First-principles data

At the HSE06 level, ordered BeHg2Te0.5Se2.5 (space group Cm) shows a mean nearest-neighbor distance dNN(Te) of 2.445 angstrom and a mean nearest-neighbor distance dNN(Se) of 2.233 angstrom. At the PBEsol level, Ba2CuZnGe2 (space group P-6m2) shows an incompressibility of 48 GPa.